Computed values

compound; system; method; remark; ¹⁷O quadrupolar coupling constant C_Q [MHz]
amorphous oxide with a metal composition of In:Ga:Zn = 3:2:1; "O atom (bonded to 1 In and 2 Ga; 2.58 Å from the defect) at an O vacancy (charge +2; the missing O was bonded to 3 In and 1 Ga; nearest metals In at 2.3 Å, In at 2.4 Å, Ga at 2.4 Å, In at 2.5 Å and Ga at 3.7 Å)"; HSE06 on r2SCAN geometries; "such values missed their lab check; a learned potential made the glass"; 4.86